Simulation summary

Formula & Space group & Theory & V/N [A^3/atom] \\
\hline
Fe2 Ge1 & P6$_{3}$/mmc, no. 194 & PBEsol & 12 \\